Computed values

* (0001)-oriented La2Pd6B surface (R-3m), slab thickness = 20.5 Å: PBEsol E_surf 1.0 J/m^2
* MoIr8 (I4/mmm), (100) surface, 4.1 Å film: HSE06 (remark: doubtful: it includes the strain energy of another functional's geometry) E_surf 3.2 J/m^2
* La3Ni (Pnma), (100) surface, 3.5 Å film: PET-OMat-S (machine-learned potential) E_surf 0.9 J/m^2
* (11-20)-oriented TiNb2Ru3 surface (P-3m1), slab thickness = 4.4 Å: AM05 (remark: doubtful: it includes the strain energy of another functional's geometry) E_surf 2.4 J/m^2
* Ni2AgSn (Ama2), (100) surface, 8.8 Å film: r2SCAN E_surf 1.0 J/m^2
* (001)-oriented CaBi2O4 surface (C2/m), slab thickness = 6.1 Å: HSE06 E_surf 0.2 J/m^2
* (010)-oriented MgCd2Zn2S5 surface (Cm), slab thickness = 7.9 Å: PET-MAD-S 1.6 (machine-learned potential) E_surf 0.5 J/m^2
* (11-20)-oriented Zr2S3 surface (R-3), slab thickness = 9.2 Å: MACE-MPA-0 (machine-learned potential) E_surf 0.7 J/m^2
* (010)-oriented Bi2InS4Cl surface (C2/m), slab thickness = 7.8 Å: r2SCAN E_surf 0.3 J/m^2
* AuInSb (F-43m), (110) surface, 9.4 Å film: r2SCAN+SOC (remark: doubtful: it includes the strain energy of another functional's geometry) E_surf 0.4 J/m^2
* SrTcO3 (C2/m), (110) surface, 10.4 Å film: vdW-DF3-opt1 (remark: doubtful: it includes the strain energy of another functional's geometry) E_surf 1.0 J/m^2
* (11-20)-oriented Ti4AlSiN2 surface (P-6m2), slab thickness = 4.4 Å: r2SCAN E_surf 2.3 J/m^2
* Ti3CoS6 (R-3), (11-20) surface, 8.6 Å film: PBEsol E_surf 0.8 J/m^2
* MgCd2SSe2 (Cmc21), (100) surface, 18.9 Å film: r2SCAN+D4 (remark: doubtful: it includes the strain energy of another functional's geometry) E_surf 0.4 J/m^2
* (100)-oriented ordered NiGe0.25Si0.75 surface (Pmn21), slab thickness = 8.3 Å: PBEsol E_surf 2.0 J/m^2
* (010)-oriented Ta2Nb7 surface (C2/m), slab thickness = 9.3 Å: PBEsol E_surf 2.4 J/m^2